1. Si: silicon with 3 B added and 4 Si removed, in charge state −1, structure ead837: PBEsol energy from the start -0.94 eV